DFT results

- monoclinic BiSe$_{3}$Te in P2$_{1}$/m: DFT-HSE06 density of states within about 0.2 eV of the Fermi energy 0.261 states/eV per atom
- SrHg2InBi in C2/m, +1% biaxial strain in the (010) plane: DFT-PBEsol (remark: doubtful) density of states within about 0.2 eV of the Fermi energy 0.274 states/eV per atom
- rhombohedral Fe$_{4}$Ga$_{2}$Ni in R$\bar{3}$m: optB88-vdW density of states within about 0.2 eV of the Fermi energy 0.455 states/eV per atom, spin polarization around the Fermi energy 10.68 %, largest on-site spin moment 2.165 μ_B
- tetragonal NiRhTi$_{4}$ in P4/mmm, under biaxial strain of -1% in the (001) plane: r2SCAN-L (remark: doubtful: the average over energy may be far from the value at the Fermi level itself, and can even change the other way) density of states within about 0.2 eV of the Fermi energy 0.692 states/eV per atom